Compound; Space group; Case; Theory; Remark; Surface energy [J/m²]
Al6Ir5; Immm; (001) surface plane, 19.0 Å slab; SevenNet-0 (machine-learned potential); -; 1.64
Pb5STe4; C2/m; (010) surface, 9.0 Å film; r²SCAN+rVV10; -; 0.41
NiPt5Fe6; Immm; (001) surface plane, 5.6 Å slab; DFT (PBEsol); -; 2.45
IrNi; I41/amd; (001) surface, 5.6 Å film; DFT (LDA); doubtful: it includes the strain energy of another functional's geometry; 3.86